First-principles data

Crystal & Case & Functional & Remark & Surface energy γ (mean of both faces) [J m-2] & Energy above the bulk monoclinic (P21/c) polymorph [meV per cation] & abs(E_vac(top face) − E_vac(bottom face)) [eV] \\
\hline
a free-standing (011) film of 8 cation layers cut from monoclinic (P21/c) HfO2 & in-plane lattice relaxed, with areas as cut, bare & r2SCAN+rVV10 & not checked against measurements & 2.0 & 570.0 & 0.01 \\